Simulation summary

HfNbVN3 in P312 | HISS | density of states within about 0.4 eV of the Fermi energy 0.213 states/eV per atom | spin polarization near the Fermi level -76.98 % | maximum local spin moment 2.039 μB
trigonal tantalum tungsten vanadium sulfide (TaWV2S8) in P3m1, No. 156 | DFT-LDA | density of states within about 0.4 eV of the Fermi energy 0.571 states/eV per atom | maximum local spin moment 0.000 μB
L12 PtFe3 | WC | density of states within about 0.4 eV of the Fermi energy 1.183 states/eV per atom | spin polarization near the Fermi level -45.50 % | maximum local spin moment 2.676 μB; vs experiment: ordered moment = 2.7 μB (Cu3Au type, for Fe, 4.2 K, atomically ordered)
orthorhombic iridium platinum oxide (IrPtO4) in Cmmm, No. 65 | r2SCAN meta-GGA (remark: doubtful: the cells may be in different spin or electronic states, so their differences needn't come from the stated change) | density of states within about 0.4 eV of the Fermi energy 0.497 states/eV per atom | ω_max(Γ) of the simulation cell 770.7 1/cm